First-principles data

## PdPtSn4 (P4/mmm)
DFT-LDA results
remark: doubtful: it includes the strain energy of another functional's geometry
energy of mixing from PtSn2 and PdSn2 in the Fm-3m structure: 4.123 meV/atom

## beta-Y2Si2O7 (C2/m)
r²SCAN results
formation energy: -3.6 eV per atom

## AgHg2AlS4 (I-42m)
DFT-LDA results
remark: doubtful
hole mass (harmonic mean over directions): 1.042 m_e

## BaCdO2(001) (Pnma, no. 62), 6.0 Å thick layer
GGA-PBEsol results
calculated band gap: 1.8 eV